We ran r2SCAN on the trigonal Ta2N(10-10) surface (P-3m1, #164) (8.1 Å slab) (remark: doubtful: it includes the strain energy of another functional's geometry) and found that its surface energy is 3.19 J/m².
When the neutral zirconium vacancy in a sheet of ordered Hf0.5Zr0.5Se2 (calculated in a cell of 24 atoms) is calculated with r2SCAN, the height between the outermost atoms is 3.258 Å.
When orthorhombic W4Nb (Fmmm, #69) is calculated with MACE-MPA-0 (machine-learned potential) (remark: without LO-TO splitting), the highest zone-center phonon is 220 cm⁻¹.
When a neutral zirconium-on-titanium antisite (site 1 of 2) in orthorhombic ordered Zr0.25Ti0.75O2 (Cmmm, #65) (24-atom cell, μ_i = μ_i(pure element)) is calculated with r2SCAN, the formation energy is -0.87 eV.
We ran PBEsol on the (100) surface of BaSrRuO4 (I4mm) (3.9 Å film) and found that its density of states within about 0.2 eV of the Fermi level is 0.701 states/eV per atom.
We ran MACE-MPA-0 (machine-learned potential) on the (11-20) surface of AgTaO3 (R-3c) (5.5 Å film) and found that its surface energy is 0.44 J/m².
When the (010) surface of Ta2CSe (Imm2) (9.7 Å film) is calculated with r2SCAN, the work function is 4.57 eV.
When the cubic KBH4(001) surface (F-43m, #216) (10.0 Å slab) is calculated with PBE, the calculated band gap is 5.77 eV.
When the tetragonal TaRhO4(110) surface (I41md, #109) (4.7 Å slab) is calculated with HSE06@PBE, the calculated band gap is 2.71 eV.
We ran MACE-MPA-0 (machine-learned potential) on Ta4NbVN6 (P3) and found that its bulk modulus is 243 GPa.
We ran PBEsol on monoclinic Co5Ru (C2/m, #12) and found that its largest spin moment on one atom is 1.635 μB.
We ran PBE on the neutral tungsten self-interstitial in trigonal WTiC (P3m1, #156) (calculated in a cell of 27 atoms) and found that its largest shift of a host atom is 0.321 Å.